First-principles data

Crystal & Space group & Theory & Energy relative to the composition-weighted average of Ba$_6$S$_5$ and Ba$_6$Se$_5$ in their C2/m forms [meV atom⁻¹] \\
\hline
Ba6Se4S & C2/m & SOGGA11 & 0.928 \\